| Crystal | Symmetry | Case | Theory | Remark | Surface energy [J m-2] |
|---|---|---|---|---|---|
| YFe4As2 | P42/mnm | (100) surface, 10.7 Å film | MS-PBEl | doubtful: it includes the strain energy of another functional's geometry | 1.38 |
| AlAg4(110) surface | I4/m, #87 | 4.5 Å slab | PBEsol | - | 1.27 |
| Pb3S2I2(001) surface | C2/m, #12 | 16.2 Å slab | PET-OMat-S (machine-learned potential) | - | 0.03 |
| W8Nb2Ta(001) surface | C2/m, #12 | 13.7 Å slab | HSEsol | doubtful: it includes the strain energy of another functional's geometry | 4.07 |